Computed values

compound, symmetry, functional, result
BaPt2In5, Immm, DFT-r2SCAN, N_5d(EF) of Ba in states/(eV·Ba atom) 0.25; N_5d(EF) of Pt in states/(eV·Pt atom) 0.17; N_5s(EF) of In in states/(eV·In atom) 0.042; N_5p(EF) of In in states/(eV·In atom) 0.24
Sr5Mg4Al, P4/mmm, DFT-r2SCAN, heat of formation -0.06 eV/atom
LiIn2PaS6, R3, DFT-HSE06, computed smallest direct gap 2.67 eV; computed SOC-corrected band gap 2.60 eV; computed min. direct gap (incl. SOC) 2.65 eV
NbNiRhIn, F-43m, DFT-r2SCAN, wavelength of the reflectance dip 570 nm; R at the reflectance dip 47 %
Na2Co(PO4)F, P63/m, r2SCAN+U, energy separation to the next valence band of the same spin 0.00 eV
Fr3Ag3Bi2, R-3m, DFT-HSE06, computed electronic band gap 1.39 eV
ScMg4Cu5, P4/mmm, DFT-r2SCAN, small-sphere absorption in water over the 400–700 nm range 21 μm²/μm³; small-sphere absorption in water over the 700–1350 nm range 3.2 μm²/μm³
V4AuC3, P63/mmc, DFT-r2SCAN, imaginary part of the interband dielectric function at 0.5 eV 59; imaginary part of the interband dielectric function at 0.75 eV 47; imaginary part of the interband dielectric function at 1 eV 51; imaginary part of the interband dielectric function at 1.25 eV 59; imaginary part of the interband dielectric function at 1.5 eV 55; imaginary part of the interband dielectric function at 2 eV 20
KYVCl6, P-31c, r2SCAN+U+rVV10, dNN(V–Cl) 2.51 angstrom; dNN(Y–Cl) 2.64 angstrom; dNN(K–Cl) 3.07 angstrom
Rb2Ni2UTe4, P-1, r2SCAN+rVV10, hull distance 55 meV per atom; cohesion energy 3.86 eV/atom; volumetric mass density 6.25 g/cm3; formation energy with SOC -0.794 eV/atom
Mg4InBi, P4/mmm, DFT-r2SCAN, mean Bader effective charge QB of Mg 1.47 e; mean Bader effective charge QB of In -3.42 e; mean Bader effective charge QB of Bi -2.47 e
Na3CrO4, P21, DFT-HSE06, computed electronic band gap 2.44 eV